Simulation summary

NiNb8PTe8 in Pba2 by r2SCAN+rVV10 -> largest principal value of ωp 3.04 eV, plasma frequency ratio (largest/intermediate) 4.8